r²SCAN predicts that MnCu3Zn4 [Pmma] has a mean Bader charge (Mn) of 0.49 e, a mean Bader charge (Cu) of -0.20 e and a mean Bader charge (Zn) of 0.03 e.